First-principles data

r²SCAN gives Sc6GeSe2S3 [#12] an elastic shear modulus of 58.7 GPa, a modulus of elasticity of 145 GPa, a Poisson ratio of 0.24, a density of 4.32 g/cm^3, a modulus of hydrostatic compression of 92.8 GPa and a Ranganathan–Ostoja-Starzewski anisotropy index of 0.60.